Calculated properties

[r2SCAN] Y3Ta3OsIr4PtSb6 (space group Pmm2): calculated band gap = 1.11 eV